{"compound": "tetragonal Ba2SbO4", "space_group": "No. 139", "method": "r2SCAN+rVV10", "magnetic moment [Bohr magnetons per atom]": 0.00}
{"compound": "orthorhombic Be2MnO3", "space_group": "No. 61", "method": "r2SCAN+U+rVV10", "remark": "the magnetic order is undecided", "magnetic moment [Bohr magnetons per atom]": 0.00}
{"compound": "tetragonal Tb5Pt2Bi", "space_group": "No. 140", "method": "PBE", "remark": "4f moments left out", "magnetic moment [Bohr magnetons per atom]": 0.00}
{"compound": "monoclinic Ba3Ti2Tc2O11", "space_group": "No. 10", "method": "r2SCAN+U", "magnetic moment [Bohr magnetons per atom]": 0.00}
{"compound": "monoclinic NiPS", "space_group": "No. 14", "method": "r²SCAN", "magnetic moment [Bohr magnetons per atom]": 0.00}
{"compound": "monoclinic Sr2BN2(N3)", "space_group": "No. 10", "method": "r²SCAN", "magnetic moment [Bohr magnetons per atom]": 0.00}
{"compound": "defect chalcopyrite HgGa2Se4", "method": "HSEsol", "magnetic moment [Bohr magnetons per atom]": 0.00}
{"compound": "rhombohedral KLaSe2", "space_group": "No. 166", "method": "r2SCAN+rVV10", "magnetic moment [Bohr magnetons per atom]": 0.00}
{"compound": "orthorhombic MgInPTe", "space_group": "No. 24", "method": "HSEsol", "magnetic moment [Bohr magnetons per atom]": 0.00}
{"compound": "hexagonal CaLaNi2Sb2", "space_group": "No. 194", "method": "r²SCAN", "magnetic moment [Bohr magnetons per atom]": 0.00}
{"compound": "tetragonal YCo2P2", "space_group": "No. 139", "method": "r²SCAN", "magnetic moment [Bohr magnetons per atom]": 0.00}
{"compound": "orthorhombic SrFeO2Cl", "space_group": "No. 63", "method": "r2SCAN+U", "magnetic moment [Bohr magnetons per atom]": 0.00}
{"compound": "rhombohedral Ca3FeSnO6", "space_group": "No. 167", "method": "r2SCAN+U", "remark": "the magnetic order is undecided", "magnetic moment [Bohr magnetons per atom]": 0.00}
{"compound": "monoclinic Mn2F7", "space_group": "No. 11", "method": "r2SCAN+rVV10", "magnetic moment [Bohr magnetons per atom]": 0.00}
{"compound": "orthorhombic K2SbF5", "space_group": "No. 63", "method": "r²SCAN", "magnetic moment [Bohr magnetons per atom]": 0.00}
{"compound": "Y2NiFeO6", "space_group": "P21/c", "method": "r2SCAN+U", "remark": "the magnetic order is undecided", "magnetic moment [Bohr magnetons per atom]": 0.60}